crystal	symmetry	theory	magnetic moment [μB/atom]
orthorhombic Lu₃SbO₇	No. 63	HSEsol	0.00
monoclinic BiTeO₄	No. 9	r2SCAN meta-GGA	0.00